Calculated properties

compound & theory & remark & reaction energy from total electronic energies [eV] & Gibbs reaction energy at 200 °C, all gases at 1 bar each [eV] & Gibbs reaction energy at 300 °C, all gases at 1 bar each [eV] & Gibbs reaction energy at 400 °C, all gases at 1 bar each [eV] \\
\hline
reaction CoCp(CO)2(g) + 2 SiH2Cl2(g) → CoSi2(s) + 5/2 C2H2(g) + 2 CO(g) + 4 HCl(g) & rev-vdW-DF2 & this method missed its lab check, putting depositions too far uphill & 8.40 & 4.28 & 3.51 & 2.73 \\